DFT-PBE run on CsCdSb in P2_13, No. 198 finished: density = 4.87 g/cm³, energy above competing phases = 40 meV/atom, cohesive energy = 1.75 eV/atom
r²SCAN+rVV10 run on Sr2NbO3N in Cc, No. 9 finished: volume = 14.8 Å³ per atom